DFT results

With GGA-PBE, we obtain for cubic FeIr$_3$ (Pm$\bar{3}$m) an enthalpy of formation of -0.06 eV/atom. Calculations on orthorhombic Cs$_2$TiO$_2$S (Cmcm) with r2SCANh yield an enthalpy of formation of -2.36 eV/atom.